First-principles data

GGA-PBEsol gives BaSr2Cl6 in #174 an electron effective mass of 0.57 electron masses.
GFN1-xTB (tight binding) gives Ge3CSi16 in #1 an electron effective mass of 0.43 electron masses.
revPBE predicts that Na2TaNbO6 in #123 (remark: doubtful) has an electron effective mass of 0.41 electron masses.
GGA-PBEsol gives ordered K0.6Na0.4Cl in #71 an electron effective mass of 0.42 electron masses.
TASK predicts that ordered Sn0.25Si0.75O2 in #12 has an electron effective mass of 0.46 electron masses.
GGA-PBE gives Ge4HfSn2SiO16 in #1 an electron effective mass of 0.58 electron masses.
GGA-PBEsol predicts that Cs3KAg2Bi2 in #6 has an electron effective mass of 0.18 electron masses.
GGA-PBEsol predicts that Li2TaNbO6 in Amm2 (remark: doubtful) has an electron effective mass of 2.55 electron masses.
WC predicts that MgZnHfSnO6 in #146 has an electron effective mass of 0.33 electron masses.
GGA-PBE predicts that ordered Sc0.8In0.2N in #71 has an electron effective mass of 0.31 electron masses.
GGA-PBEsol gives Cd4ZnHgTe6 in #6 an electron effective mass of 0.04 electron masses.
GGA-PBEsol predicts that Ba3SrTaNbO9 in #156 has an electron effective mass of 0.85 electron masses.
vdW-DF-cx gives an ultrathin sheet of Hf2ZrS6 in #12 (1 layer) (remark: doubtful) an electron effective mass of 0.44 electron masses.
GGA-PBEsol gives InScGaN3 in Cm an electron effective mass of 0.29 electron masses.
r2SCAN meta-GGA gives an ultrathin sheet of ordered WSe1.5Te0.5 an electron effective mass of 0.35 electron masses.
GGA-PBEsol predicts that Zn4SnSiGe2N8 in P1 has an electron effective mass of 0.19 electron masses.
PBE+D3(BJ) gives Hf3S5Se in #146 an electron effective mass of 0.53 electron masses.
r2SCAN+D3(BJ) gives an ultrathin sheet of rhombohedral WS2 (3 layers) an electron effective mass of 0.30 electron masses.
GGA-PBEsol gives Be2Zn6S6TeSe in Pm an electron effective mass of 0.18 electron masses.
RPBE+D3 gives a sheet of Sb2Se3 in Pnma (1 layer) an electron effective mass of 0.14 electron masses.
GGA-PBE gives M'-LuTaO4 an electron effective mass of 2.03 electron masses.
GGA-PBEsol gives BaSrZrTiO6 in #216 an electron effective mass of 0.58 electron masses.
GGA-PBEsol predicts that SnGe2N4 in #6 has an electron effective mass of 0.19 electron masses.
r2SCAN meta-GGA predicts that a sheet of ZrNCl in R-3m (1 layer) has an electron effective mass of 0.54 electron masses.
optB88-vdW predicts that NaAgP4Bi2Se12 in #1 (remark: doubtful) has an electron effective mass of 1.03 electron masses.
r2SCAN+rVV10 predicts that MoSSe in #186 has an electron effective mass of 0.53 electron masses.
DFT-LDA gives Cu3VSeS3 in #160 an electron effective mass of 1.52 electron masses.
GGA-PBEsol predicts that Mg3ZnSi4N8 in #166 has an electron effective mass of 0.36 electron masses.
mBJ predicts that SnGeSi4O12 in #5 has an electron effective mass of 0.61 electron masses.
r2SCAN meta-GGA gives Na3LiC2O6 in Cm (remark: doubtful: the cell isn't fully relaxed) an electron effective mass of 0.67 electron masses.
GGA-PBE predicts that KRb2Bi in #216 (remark: doubtful: the gap is so narrow that the bands may be inverted) has an electron effective mass of 0.04 electron masses.
TPSS gives Sn2GeSeTe2 in #156 an electron effective mass of 0.37 electron masses.